Q: What does GGA-PBEsol give for the band of the antisymmetric N-H stretch of weakly hydrogen-bonded NH2 bonded to Si (2 modes per cell) at the reacting site after the step N-H* + SiPh(OMe)3 → N-SiPh(OMe)2* + MeOH on β-Si3N4(0001) with 6.0 NH2 and 6.0 NH per nm² (1.5 nm² cell) (remark: the product may have lower forms)?
A: The average length of the stretching bonds is 1.024 angstrom.

Task: estimate the HSE06 ΔSCF on r2SCAN geometries result for a pair made of a silicon-on-hafnium antisite defect and a hydrogen interstitial defect in HfSiO4 [I4_1/amd, No. 141] (charge -1, atom: Si with 1 H at 1.40 Å and 3 O at 1.67 to 1.72 Å, part of the defect) (remark: such values missed their lab check; the frozen core may make Si's shifts 10 to 20% too large).
Answer: binding-energy shift of the Si 2p photoemission peak from its position in the defect-free material 0.03 eV